Calculated properties

[AMSET without the carriers' screening of phonons (r²SCAN's bands fitted to HSE06's, with spin-orbit coupling)] AgScTe2 (P-421m): mobility of electrons at 900 K by AMSET = 7 cm²/(V s), peak power factor with electrons at 900 K by AMSET = 25.8 μW/(cm K²), Seebeck coefficient with 10¹⁹ electrons per cm³ at 900 K by AMSET = -546 μV/K, peak figure of merit with electrons at 900 K for an assumed lattice = 1.32, mobility of electrons at 900 K by AMSET along the second-best axis = 4 cm²/(V s), rate at which polar phonons scatter electrons in the pure crystal at 900 K = 256.6 per ps
[AMSET without the carriers' screening of phonons (r²SCAN's bands fitted to HSE06's, with spin-orbit coupling)] Mg2Sn2AsP3 (C2): mobility of electrons at 900 K by AMSET = 110 cm²/(V s), peak power factor with electrons at 900 K by AMSET = 30.9 μW/(cm K²), Seebeck coefficient with 10¹⁹ electrons per cm³ at 900 K by AMSET = -286 μV/K, peak figure of merit with electrons at 900 K for an assumed lattice = 0.73, mobility of electrons at 900 K by AMSET along the second-best axis = 107 cm²/(V s), rate at which polar phonons scatter electrons in the pure crystal at 900 K = 57.6 per ps
[AMSET without the carriers' screening of phonons (r²SCAN's bands fitted to HSE06's, with spin-orbit coupling)] MgHg2S3 (Imm2): mobility of electrons at 900 K by AMSET = 37 cm²/(V s), peak power factor with electrons at 900 K by AMSET = 3.2 μW/(cm K²), Seebeck coefficient with 10¹⁹ electrons per cm³ at 900 K by AMSET = -222 μV/K, peak figure of merit with electrons at 900 K for an assumed lattice = 0.24, mobility of electrons at 900 K by AMSET along the second-best axis = 36 cm²/(V s), rate at which polar phonons scatter electrons in the pure crystal at 900 K = 231.9 per ps
[AMSET without the carriers' screening of phonons (r²SCAN's bands fitted to HSE06's, with spin-orbit coupling)] LaNiBi (F-43m), temperature: 900, bands: hse06, carriers: electrons, doping: 19: mobility of electrons at 900 K by AMSET = 76 cm²/(V s), mobility of electrons at 900 K by AMSET along the second-best axis = 76 cm²/(V s), share of polar phonons in the pure crystal's scattering of electrons at 900 K = 90 %, rate at which polar phonons scatter electrons in the pure crystal at 900 K = 37.0 per ps, mobility with 10¹⁹ electrons per cm³ at 900 K by AMSET = 71 cm²/(V s), conductivity with 10¹⁹ electrons per cm³ at 900 K by AMSET = 375 S/cm